Computed values

Ta2Ru3IrAl2 (space group P4mm, tetragonal) | MACE-MPA-0 (machine-learned potential) | C44: 116.2 GPa | νH: 0.331 | polycrystalline P-wave velocity: 5.562 km/s | vt (polycrystal): 2.796 km/s | θD from the mean sound velocity: 379.6 K
Sn4GeSe5 (space group R-3m, rhombohedral) | DFT-r2SCAN | C44: 51.00 GPa | νH: 0.240 | polycrystalline P-wave velocity: 4.105 km/s | vt (polycrystal): 2.401 km/s | θD from the mean sound velocity: 266.9 K
In2Ga4P3Sb3 (space group P3m1) | PET-OMat-S (machine-learned potential) | C44: 24.55 GPa | νH: 0.271 | calculated Vickers hardness (empirical relation): 4.042 GPa | polycrystalline P-wave velocity: 4.165 km/s | vt (polycrystal): 2.335 km/s | θD from the mean sound velocity: 257.1 K
Sn2GeSi (space group P-4m2) | GFN1-xTB (tight binding) | C44: 20.28 GPa | νH: 0.377 | calculated Vickers hardness (empirical relation): 2.674 GPa | polycrystalline P-wave velocity: 4.223 km/s | vt (polycrystal): 1.877 km/s | θD from the mean sound velocity: 207.9 K
Hf3MoN4 (space group I4/mmm) | PET-OMAD-S (machine-learned potential) | C44: 78.41 GPa | νH: 0.282 | polycrystalline P-wave velocity: 5.679 km/s | vt (polycrystal): 3.127 km/s | θD from the mean sound velocity: 466.5 K
TiAg5 (space group P4/mmm, tetragonal) | EAM (force field) | C44: 45.93 GPa | νH: 0.368 | polycrystalline P-wave velocity: 3.913 km/s | vt (polycrystal): 1.786 km/s | θD from the mean sound velocity: 231.8 K
LiNbIrTl (space group F-43m, cubic) | DFT-PBEsol | C44: 83.16 GPa | νH: 0.342 | polycrystalline P-wave velocity: 4.359 km/s | vt (polycrystal): 2.137 km/s | θD from the mean sound velocity: 283.8 K
Ba3Ag2Cd2As4 (space group P-3m1, trigonal) | MACE-MPA-0 (machine-learned potential) | C44: 23.33 GPa | νH: 0.254 | polycrystalline P-wave velocity: 3.633 km/s | vt (polycrystal): 2.086 km/s | θD from the mean sound velocity: 226.3 K
Ag2HgGeS4 (space group I-42m) | DFT-PBEsol | C44: 23.82 GPa | νH: 0.378 | polycrystalline P-wave velocity: 3.947 km/s | vt (polycrystal): 1.747 km/s | θD from the mean sound velocity: 208.1 K
Pb5Se4Te (space group R3m) | DFT-PBEsol | C44: 11.77 GPa
H6S2IBr (space group R3m, rhombohedral) | rVV10 | C44: 11.58 GPa | largest normal-mode wavenumber at the simulation cell's Brillouin-zone center: 2170 cm^-1 | alloy formation enthalpy from the R3m parent compounds H3SBr and H3SI: 3.067 meV/atom | νH: 0.281
In4GaAlAs6 (space group P3m1, trigonal) | PET-OMAD-S+D3(BJ) (machine-learned potential) | C44: 23.13 GPa | νH: 0.311 | calculated Vickers hardness (empirical relation): 4.101 GPa | polycrystalline P-wave velocity: 4.269 km/s | vt (polycrystal): 2.235 km/s | θD from the mean sound velocity: 252.6 K
MgLaNi2Si2 (space group P-3m1, trigonal) | PET-OMat-S (machine-learned potential) | C44: 53.45 GPa | νH: 0.270 | polycrystalline P-wave velocity: 5.604 km/s | vt (polycrystal): 3.146 km/s | θD from the mean sound velocity: 405.2 K
Nb2TaRh (space group P4/mmm, tetragonal) | PET-OMat-S (machine-learned potential) | C44: 62.02 GPa | νH: 0.383
Mn2Bi (space group P4/nmm, tetragonal) | SevenNet-l3i5 (machine-learned potential) (remark: not the ground state) | C44: 33.18 GPa | νH: 0.128 | polycrystalline P-wave velocity: 3.015 km/s | vt (polycrystal): 1.969 km/s | θD from the mean sound velocity: 241.8 K
LiFeZr2O6 (space group R3, rhombohedral) | Hartree-Fock | C44: 69.85 GPa | largest single-site spin moment (m_max): 4.616 μB | νH: 0.278 | polycrystalline P-wave velocity: 7.402 km/s | vt (polycrystal): 4.108 km/s | θD from the mean sound velocity: 598.6 K
Hf4PtPd (space group P4/mmm, tetragonal) | PET-OMAD-S (machine-learned potential) | C44: 81.80 GPa | νH: 0.339 | polycrystalline P-wave velocity: 3.718 km/s | vt (polycrystal): 1.833 km/s | θD from the mean sound velocity: 230.2 K
Al5Zn (space group P-6m2) | PET-MAD-S 1.6 (machine-learned potential) | C44: 6.73 GPa | νH: 0.399
Cs2SnH6 (space group Fm-3m, cubic) | DFT-PBEsol | C44: 7.94 GPa | νH: 0.286 | polycrystalline P-wave velocity: 2.516 km/s | vt (polycrystal): 1.378 km/s | θD from the mean sound velocity: 172.7 K
Ga2Al3Bi5 (space group I-4m2, tetragonal) | DFT (LDA) | C44: 32.59 GPa | νH: 0.267 | polycrystalline P-wave velocity: 3.441 km/s | vt (polycrystal): 1.940 km/s | θD from the mean sound velocity: 205.1 K
Ba2CuIn (space group Fm-3m, cubic) | DFT-HSE06 | C44: 15.12 GPa | νH: 0.322 | polycrystalline P-wave velocity: 2.559 km/s | vt (polycrystal): 1.312 km/s | θD from the mean sound velocity: 132.3 K
MgAuAgIn (space group F-43m, cubic) | DFT-PBEsol | C44: 51.62 GPa | Drude plasma energy ħω_p averaged over directions: 7.653 eV | ρ × λ (directional average): 11.30 10⁻¹⁶ Ω m² | νH: 0.397
LaAlIn2O6 (space group R-3, rhombohedral) | SevenNet-0 (machine-learned potential) | C44: 40.45 GPa | νH: 0.308 | polycrystalline P-wave velocity: 5.837 km/s | vt (polycrystal): 3.074 km/s | θD from the mean sound velocity: 422.2 K
Al6Sn5 (space group R-3c) | MACE-MPA-0 (machine-learned potential) | C44: 7.58 GPa | νH: 0.398 | polycrystalline P-wave velocity: 3.762 km/s | vt (polycrystal): 1.547 km/s | θD from the mean sound velocity: 176.4 K